Simulation summary

At the HSE06 (partly with r2SCAN force constants) + T-matrix and Boltzmann transport level, Sr_Si in 4H-SiC (1×10²⁰ cm⁻³ defects of charge -2 on quasi-cubic Si sites of the 4H lattice, mean over crystal directions, ignoring scattering by free carriers) (remark: the same calculation in r2SCAN missed its lab check on dopants that give free carriers; the defect's scattering is probably a little low; may not be converged in the phonon mesh; from a small supercell, whose images affect the defect strongly) shows a κ_lat at 300 K with the defect modeled as a pure force-constant perturbation of 178 W/m·K.